Simulation summary

At the r2SCAN level, ScPd7P2 [I4/mmm] shows a ρλ along the worst axis of 26.0 ×10⁻¹⁶ Ω m². At the r2SCAN level, Au1 Nb5 Rh4 [P4/mmm] shows a ρλ along the worst axis of 12.0 ×10⁻¹⁶ Ω m².